[r²SCAN] NiSi (space group Pnma), B migration by the interstitial mechanism, at the highest saddle for diffusion within the (001) plane, B next to 2 Ni and 3 Si, host Si displaced off the lattice sites: minimum B-Ni distance = 1.87 Å, minimum B-Si distance = 1.90 Å, off-center displacement of B from the vacancy at the nearest ideal Si site = 0.71 Å, B hop length = 3.34 Å